First-principles data

1. Al₄CoIr₅, (110)-cut slab, about 8 Å thick, with Cu for the outermost Co: DFT-HSE06 density of states within about 0.2 eV of the Fermi energy 0.349 states/eV per atom, max. atomic spin moment ms 2.475 Bohr magnetons
2. Mo₂NiTi₃ (P4/mmm): SevenNet-0 (machine-learned potential) C44 11.06 GPa, Poisson's ratio (Voigt–Reuss–Hill average) 0.446
3. Ba₂CuGa₃Ge₄ (C222), zinc substituting for gallium (Zn_Ga) (4-fold site), 1 in 9: DFT-r2SCAN ΔE_sub -0.2 eV
4. CaPt2 (P63/mmc), (10-10) surface, 13.9 Å film: SevenNet-l3i5 (machine-learned potential) surface energy γ 1.0 J m-2
5. HfNb₂Si₂ (P4/mbm), (100) surface plane, 3.4 Å film: DFT-HSE06 density of states within about 0.2 eV of the Fermi energy 1.157 states/eV per atom
6. IrLaSb (P31m), neutral antimony on the iridium site (Sb_Ir) (next to 6 La and 3 Sb), 27-atom cell: DFT-HSE06 density of states within about 0.4 eV of the Fermi energy 0.329 states/eV per atom
7. BaGe₆Ir₄ (I-42m), (001) surface plane, 13.4 Å film: DFT-r2SCAN surface energy γ 1.0 J m-2
8. Th2Ge (I4/mcm): N12 density of states within about 0.2 eV of the Fermi energy 0.750 states/eV per atom
9. GeSiC (I-4m2), P substituting for Si, 1 in 10: r2SCAN+SOC (remark: doubtful: it includes the strain energy of another functional's geometry) ΔE_sub 1.1 eV
10. Ta2Rh2In (I4/mmm): DFT-PBEsol bulk modulus 185 GPa
11. Mo₂O₈Zr (P-3m1), arsenic substituting for molybdenum (As_Mo), 16.7% As: HSE06+D3(BJ) calculated largest gap near EF 3.249 eV, calculated highest occupied to lowest unoccupied eigenvalue gap 1.500 eV, net spin magnetic moment per cell 1 Bohr magnetons, max. atomic spin moment ms 0.697 Bohr magnetons
12. Co₃Fe₂Sb₄ (Cm): DFT-PBEsol atomic volume 17 A^3/atom